Computed values

MoP3O9 in Cc by r²SCAN+U → theoretical volume deformation potential of the minimum direct band gap -3.60 eV, volume scaling exponent of the magnetic moment 0.00, bulk modulus under hydrostatic loading 51.0 GPa
Ti₄CoCu in P4/mmm by DFT-r2SCAN → worst-axis ρ_0λ 36.0 ×10⁻¹⁶ Ω m², spin polarisation of the current 8 %
Li3Ce3USe8 in R-3m by DFT-HSE06 → theoretical direct gap E_g^dir 2.24 eV
KCuPaTe₃ in Cmcm by r²SCAN+rVV10 → net spin moment 0.00 μ_B/atom